{"compound": "Al₃BC₃", "space_group": "P6₃cm", "method": "r2SCAN, an upper bound", "stabilisation energy of the polar phase relative to the non-polar reference [meV per atom]": 0.8, "polarization switching barrier [meV per atom]": 0.8}
{"compound": "CaBrCl", "space_group": "Pnma", "method": "r2SCAN+rVV10, an upper bound", "stabilisation energy of the polar phase relative to the non-polar reference [meV per atom]": 0.0, "polarization switching barrier [meV per atom]": 0.0}
{"compound": "LiSbSiO₅", "space_group": "Cc", "method": "r2SCAN, an upper bound", "stabilisation energy of the polar phase relative to the non-polar reference [meV per atom]": 0.6, "polarization switching barrier [meV per atom]": 0.6}
{"compound": "silver bismuth selenide (AgBiSe₂)", "space_group": "Fdd2", "method": "r2SCAN+D4", "stabilisation energy of the polar phase relative to the non-polar reference [meV per atom]": 5.2}
{"compound": "Li3AlF6", "space_group": "R3", "method": "BEEF-vdW, an upper bound", "stabilisation energy of the polar phase relative to the non-polar reference [meV per atom]": 8.9, "polarization switching barrier [meV per atom]": 17.3}
{"compound": "rhombohedral Sb₂Se₃", "method": "r2SCAN+rVV10, an upper bound", "stabilisation energy of the polar phase relative to the non-polar reference [meV per atom]": 0.0, "polarization switching barrier [meV per atom]": 0.0}